compound & system & method & remark & smallest bond length between C of the adsorbate and Ir of the surface [angstrom] & C–H bond length in the adsorbate [angstrom] & C–O bond length in the adsorbate [angstrom] & O–H bond length in the adsorbate [angstrom] \\
\hline
CHOH adsorbed on Ir(111) precovered with 7.8 Cl per nm² & 1.03 nm² cell & rev-vdW-DF2 & the layer rearranges into a higher form than its reference, and a lower one may exist; the search may have missed a lower arrangement of the layer & 1.95 & 1.10 & 1.28 & 1.02 \\